{"compound": "the reaction ZrHBr3* → ZrBr3* + H* on Al-terminated D023-ZrAl3(110)", "method": "harmonic transition-state theory on optB88-vdW//rev-vdW-DF2", "remark": "the same calculation in rev-vdW-DF2 missed its lab check on barriers", "log10 of the forward rate constant in s⁻¹ (200 °C)": 6.6, "log10 of the forward rate constant in s⁻¹ (300 °C)": 7.8, "log10 of the forward rate constant in s⁻¹ (400 °C)": 8.7, "log10 of the backward rate constant in s⁻¹ (300 °C, per site at unit coverages)": 11.9}
{"compound": "Ru substitution for Al at the coincidence-lattice interface between NiAl(110) and O-terminated α-quartz SiO2(0001)", "system": "substitutional at the most loosely packed Al site, 1.74 nm² per solute, 15:8 supercell matching, rotation 30°, in-plane strain in SiO2 of 2.9% and 0.8%", "method": "DFT (r2SCAN)", "remark": "not checked against measurements; an idealized interface, with no sites tried inside the SiO2; the partner has distorted", "segregation energy from a substitutional site in bulk NiAl (negative if bound) [eV]": 0.16}